First-principles data

Task: estimate the r²SCAN+rVV10 result for non-polar orthorhombic (Pbcn) Hf0.5Zr0.5O2 with Ti on 12.5% of the cation sites (clamped to the polar phase's (001) plane at -2% biaxial strain, in its own lowest orientation, one quasi-random Hf14Zr14Ti4O64 cell).
Answer: mean Bader charge of Ti 2.38 e, mean Bader charge of Hf 2.73 e, mean Bader charge of Zr 2.70 e and mean Bader charge of O -1.34 e

Q: What does r²SCAN+rVV10 give for polar orthorhombic (Pca21) HfO2 with Ti on 6.25% of the cation sites (clamped to the polar phase's (111) plane at -2% biaxial strain, in its own lowest orientation, one quasi-random Hf30Ti2O64 cell)?
A: The mean Bader charge of Ti is 2.36 e, the mean Bader charge of Hf is 2.73 e and the mean Bader charge of O is -1.35 e.